Computed values

When ZnGaAlO4 (Imma, no. 74) ((001) in-plane biaxial strain of +1%) is calculated with PBEsol, the longest Ga–X distance (X = first-shell neighbor) is 1.993 Å and the (001) out-of-plane strain is -1.118 %.